Computed values

formula & space group & functional & remark & result \\
\hline
VP4 & #12 & r²SCAN-L & doubtful: it includes the strain energy of another functional's geometry & ΔEf -0.34 eV/atom \\
Y2Se3 & #15 & PBEsol & - & electron band mass 0.34 mₑ \\